Calculated properties

Task: estimate the r²SCAN result for AgInZrS4 (Imma).
Answer: static dielectric constant ε0 26.3